DFT results

## θ-Al2O3 [C2/m], vacancy of O next to a vacancy of O, charge -1, spin 1/2, on the O site with 3 Al at a mean 1.83 Å and the O site with 3 Al at a mean 1.79 Å, about C1 symmetry
r2SCAN on HSE06 geometries results
net unpaired spin on all aluminum atoms combined: 0.71 electrons
net unpaired spin on all oxygen atoms combined: 0.28 electrons

## aluminum nitride, C_N-Ca_Al complex, -1 charge state, S = 1/2, near-C3v symmetry
PBEsol on HSE06 geometries results
net unpaired spin on all aluminum atoms combined: 0.06 electrons
net unpaired spin on all carbon atoms combined: 0.66 electrons
net unpaired spin on all calcium atoms combined: 0.09 electrons
net unpaired spin on all nitrogen atoms combined: 0.20 electrons